| Crystal | Space group | System | Method | Wavenumber of the lowest-lying optical phonon at the Brillouin zone centre (negative if imaginary) [cm-1] |
|---|---|---|---|---|
| In2P2S2Te5Se | P1 | - | DFT (PBEsol) | 26.15 |
| W3MoS5Se3 | #156 | uniaxial strain ∥ [11-20]: +1.6% | CHGNet 0.3.0+D3(BJ) (machine-learned potential) | 11.74 |